Calculated properties

monoclinic TaTiCo3Ru3 (Pm)
functional: r²SCAN+rVV10
remark: doubtful: it includes the strain energy of another functional's geometry
enthalpy of mixing ΔH_mix from the Pmm2 end members TaTiCo6 and TaTiRu6: 72.83 meV atom⁻¹